Calculated properties

AlN (P63mc) with C on 6.25% of the Al sites (3.0×10²¹ cm⁻³), periodic array of neutral dopants, at the undoped r2SCAN lattice, site symmetry m, no spin-orbit coupling / r2SCAN (remark: not checked against measurements; one dopant per cell can't show mixed charge states) / free carriers per dopant in the host bands 0.00